Simulation summary

At the DFT (r2SCAN) level, the (201) surface plane of Mg6In2N (magnesium indium nitride) (space group P4/mmm) shows a workfunction of 3.58 eV.
At the r2SCAN+rVV10 level, ordered In0.5Ga0.5 (101) (space group P4/mmm) shows a workfunction of 4.07 eV.
At the DFT (r2SCAN) level, the (110) surface of HfTa2ReOsB2 (space group Amm2) shows a workfunction of 4.68 eV.
At the DFT (r2SCAN) level, the (103) surface of RuIr2ZnGa2Ge2 (space group Pnna) shows a workfunction of 4.53 eV.